Calculated properties

TiMo3 (Fm-3m)
functional: DFT-r2SCAN
near-Fermi-level density of states (DOS, window half-width ≈ 0.2 eV): 0.782 states/eV per atom
Fermi velocity averaged over the Fermi surface: 5.700 10⁵ m/s
ħω_p (directional average): 7.435 eV
orientation-averaged ρλ product: 6.432 10⁻¹⁶ Ω m²

trigonal V₃CrSe₈ (#164)
functional: rVV10
remark: doubtful: two programs disagree under rVV10
near-Fermi-level density of states (DOS, window half-width ≈ 0.4 eV): 0.685 states/eV per atom
ΔE_mix vs. P3̄m1 VSe₂ and P3̄m1 CrSe₂: 5.377 meV/atom

orthorhombic RbH₂I (#59), on the lattice of CsH2I
functional: r2SCAN+D3(BJ)
average nearest-neighbor distance: 1.967 angstrom
average distance from the Rb site to its 6 nearest neighbors: 3.322 angstrom

tetragonal Ir₂Ni₄In₂BC (#139)
functional: SevenNet-l3i5 (machine-learned potential)
lowest ω_opt(Γ) (< 0 if imaginary): -27.02 cm⁻¹

tetragonal Cu₃Sc (#139)
functional: DFT-HSE06
mean atomic volume: 14.4 Å3/atom

rhombohedral Ba₂CuSi (#160)
functional: DFT-r2SCAN
formation energy per atom: -0.32 eV atom⁻¹

Nb (Fddd), at 6 GPa
functional: DFT-PBEsol
remark: without LO-TO splitting
ω_max(Γ): 244 cm⁻¹

triclinic Pd₃Nb₂O₈ (#2), on the lattice of Cu3Nb2O8
functional: DFT-PBEsol
remark: doubtful: two programs disagree under PBEsol
near-Fermi-level density of states (DOS, window half-width ≈ 0.4 eV): 0.292 states/eV per atom